First-principles data

We ran PET-OMat-S (machine-learned potential) on NbCu2 in Immm (remark: doubtful: it relaxed to a cell whose proportions differ from the given one's by over 8%) and found that its softest optical mode frequency at q = 0 (negative if unstable) is 149.1 cm⁻¹.

When Mg2CoPN4 in I-42m is calculated with GGA-PBEsol (remark: doubtful), the enthalpy of formation is -0.52 eV per atom.